{"compound": "tetragonal Ca-Pd-Au compound Ca₄PdAu₃", "space_group": "I4/mmm, no. 139", "method": "r²SCAN", "absorptive part of the interband relative permittivity at 0.5 eV": 16, "absorptive part of the interband relative permittivity at 0.75 eV": 4.7, "absorptive part of the interband relative permittivity at 1 eV": 5.5, "absorptive part of the interband relative permittivity at 1.25 eV": 10, "absorptive part of the interband relative permittivity at 1.5 eV": 13, "absorptive part of the interband relative permittivity at 2 eV": 7.6}
{"compound": "orthorhombic yttrium iridium carbide (Y₃IrC₄)", "space_group": "Immm, no. 71", "method": "r²SCAN", "absorptive part of the interband relative permittivity at 0.5 eV": 8.5, "absorptive part of the interband relative permittivity at 0.75 eV": 8.0, "absorptive part of the interband relative permittivity at 1 eV": 9.9, "absorptive part of the interband relative permittivity at 1.25 eV": 13, "absorptive part of the interband relative permittivity at 1.5 eV": 12, "absorptive part of the interband relative permittivity at 2 eV": 9.7}
{"compound": "rhombohedral Hf-Nb-Cr-Al compound HfNb₂Cr₈Al", "space_group": "R3m, no. 160", "method": "r²SCAN", "absorptive part of the interband relative permittivity at 3 eV": 21, "absorptive part of the interband relative permittivity at 5 eV": 11}
{"compound": "orthorhombic zirconium palladium nitride (Zr₂PdN)", "space_group": "Cmcm, no. 63", "method": "r²SCAN", "absorptive part of the interband relative permittivity at 0.5 eV": 39, "absorptive part of the interband relative permittivity at 0.75 eV": 31, "absorptive part of the interband relative permittivity at 1 eV": 28, "absorptive part of the interband relative permittivity at 1.25 eV": 23, "absorptive part of the interband relative permittivity at 1.5 eV": 21, "absorptive part of the interband relative permittivity at 2 eV": 21}
{"compound": "trigonal Mg-Ir-Pd compound Mg₆IrPd₂", "space_group": "P3̄m1, no. 164", "method": "r²SCAN", "absorptive part of the interband relative permittivity at 0.5 eV": 73, "absorptive part of the interband relative permittivity at 0.75 eV": 64, "absorptive part of the interband relative permittivity at 1 eV": 47, "absorptive part of the interband relative permittivity at 1.25 eV": 26, "absorptive part of the interband relative permittivity at 1.5 eV": 18, "absorptive part of the interband relative permittivity at 2 eV": 15}
{"compound": "monoclinic Ti-Ta-W compound Ti₃TaW", "space_group": "C2/m, no. 12", "method": "r²SCAN", "absorptive part of the interband relative permittivity at 3 eV": 17, "absorptive part of the interband relative permittivity at 5 eV": 12}
{"compound": "LaHfZrIr2", "space_group": "I-4m2", "method": "r²SCAN", "absorptive part of the interband relative permittivity at 3 eV": 13, "absorptive part of the interband relative permittivity at 5 eV": 13}
{"compound": "tetragonal Ta-V-Ga compound TaV₂Ga₂", "space_group": "P4/mbm, no. 127", "method": "r²SCAN", "absorptive part of the interband relative permittivity at 3 eV": 15, "absorptive part of the interband relative permittivity at 5 eV": 8.7}
{"compound": "orthorhombic Hg₃SeS₂", "space_group": "Cmc2₁, no. 36", "method": "r2SCAN+rVV10", "absorptive part of the interband relative permittivity at 3 eV": 5.2, "absorptive part of the interband relative permittivity at 5 eV": 4.8}
{"compound": "hexagonal La-Pd compound LaPd₂", "space_group": "P6/mmm, no. 191", "method": "r²SCAN", "absorptive part of the interband relative permittivity at 0.5 eV": 15, "absorptive part of the interband relative permittivity at 0.75 eV": 19, "absorptive part of the interband relative permittivity at 1 eV": 15, "absorptive part of the interband relative permittivity at 1.25 eV": 15, "absorptive part of the interband relative permittivity at 1.5 eV": 14, "absorptive part of the interband relative permittivity at 2 eV": 21}
{"compound": "NiCoSe4", "space_group": "C2/m", "method": "r2SCAN+rVV10", "absorptive part of the interband relative permittivity at 0.5 eV": 30, "absorptive part of the interband relative permittivity at 0.75 eV": 31, "absorptive part of the interband relative permittivity at 1 eV": 27, "absorptive part of the interband relative permittivity at 1.25 eV": 28, "absorptive part of the interband relative permittivity at 1.5 eV": 25, "absorptive part of the interband relative permittivity at 2 eV": 19}
{"compound": "orthorhombic Ca-Cu-Ag compound Ca₆CuAg₅", "space_group": "Cmmm, no. 65", "method": "r²SCAN", "absorptive part of the interband relative permittivity at 3 eV": 4.5, "absorptive part of the interband relative permittivity at 5 eV": 2.7}
{"compound": "rhombohedral silver bismuth indium selenide (AgBiIn₄Se₈)", "space_group": "R3m, no. 160", "method": "r2SCAN+rVV10", "absorptive part of the interband relative permittivity at 0.5 eV": 2.6, "absorptive part of the interband relative permittivity at 0.75 eV": 1.4, "absorptive part of the interband relative permittivity at 1 eV": 0.98, "absorptive part of the interband relative permittivity at 1.25 eV": 0.97, "absorptive part of the interband relative permittivity at 1.5 eV": 2.0, "absorptive part of the interband relative permittivity at 2 eV": 3.4}
{"compound": "tetragonal Fe-Ni-Ir-Ga compound FeNiIr₄Ga₂", "space_group": "P4/mmm, no. 123", "method": "r²SCAN", "absorptive part of the interband relative permittivity at 0.5 eV": 9.6, "absorptive part of the interband relative permittivity at 0.75 eV": 14, "absorptive part of the interband relative permittivity at 1 eV": 16, "absorptive part of the interband relative permittivity at 1.25 eV": 22, "absorptive part of the interband relative permittivity at 1.5 eV": 26, "absorptive part of the interband relative permittivity at 2 eV": 27}
{"compound": "orthorhombic Y-Ag-Al compound YAg₂Al₅", "space_group": "Immm, no. 71", "method": "r²SCAN", "absorptive part of the interband relative permittivity at 3 eV": 20, "absorptive part of the interband relative permittivity at 5 eV": 4.2}
{"compound": "monoclinic Sr-Mg-Zn compound Sr₃Mg₂Zn₄", "space_group": "C2/m, no. 12", "method": "r²SCAN", "absorptive part of the interband relative permittivity at 3 eV": 4.2, "absorptive part of the interband relative permittivity at 5 eV": 3.0}
{"compound": "InSn2Bi", "space_group": "R3m", "method": "r2SCAN+rVV10", "absorptive part of the interband relative permittivity at 3 eV": 10, "absorptive part of the interband relative permittivity at 5 eV": 3.2}
{"compound": "tetragonal La-Ni-In compound LaNiIn₃", "space_group": "I4mm, no. 107", "method": "r²SCAN", "absorptive part of the interband relative permittivity at 3 eV": 15, "absorptive part of the interband relative permittivity at 5 eV": 7.8}
{"compound": "tetragonal AgTe₂Se₃", "space_group": "I4/mmm, no. 139", "method": "r2SCAN+rVV10", "absorptive part of the interband relative permittivity at 3 eV": 11, "absorptive part of the interband relative permittivity at 5 eV": 2.9}
{"compound": "SrIr2Al9", "space_group": "P6/mmm", "method": "r²SCAN", "absorptive part of the interband relative permittivity at 0.5 eV": 8.5, "absorptive part of the interband relative permittivity at 0.75 eV": 5.2, "absorptive part of the interband relative permittivity at 1 eV": 12, "absorptive part of the interband relative permittivity at 1.25 eV": 18, "absorptive part of the interband relative permittivity at 1.5 eV": 16, "absorptive part of the interband relative permittivity at 2 eV": 30}
{"compound": "tetragonal Ti-Ni-Sn compound Ti₂Ni₂Sn", "space_group": "P4₂/mnm, no. 136", "method": "r²SCAN", "absorptive part of the interband relative permittivity at 3 eV": 18, "absorptive part of the interband relative permittivity at 5 eV": 9.9}
{"compound": "orthorhombic Ir-Pt-Zn compound IrPtZn₆", "space_group": "Pmm2, no. 25", "method": "r²SCAN", "absorptive part of the interband relative permittivity at 0.5 eV": 59, "absorptive part of the interband relative permittivity at 0.75 eV": 42, "absorptive part of the interband relative permittivity at 1 eV": 35, "absorptive part of the interband relative permittivity at 1.25 eV": 28, "absorptive part of the interband relative permittivity at 1.5 eV": 23, "absorptive part of the interband relative permittivity at 2 eV": 18}
{"compound": "orthorhombic Pt-Ga compound PtGa₃", "space_group": "Cmcm, no. 63", "method": "r²SCAN", "absorptive part of the interband relative permittivity at 0.5 eV": 27, "absorptive part of the interband relative permittivity at 0.75 eV": 25, "absorptive part of the interband relative permittivity at 1 eV": 32, "absorptive part of the interband relative permittivity at 1.25 eV": 37, "absorptive part of the interband relative permittivity at 1.5 eV": 34, "absorptive part of the interband relative permittivity at 2 eV": 30}
{"compound": "orthorhombic calcium gold germanide (CaAu₂Ge)", "space_group": "Cmcm, no. 63", "method": "r²SCAN", "absorptive part of the interband relative permittivity at 0.5 eV": 34, "absorptive part of the interband relative permittivity at 0.75 eV": 38, "absorptive part of the interband relative permittivity at 1 eV": 42, "absorptive part of the interband relative permittivity at 1.25 eV": 29, "absorptive part of the interband relative permittivity at 1.5 eV": 19, "absorptive part of the interband relative permittivity at 2 eV": 14}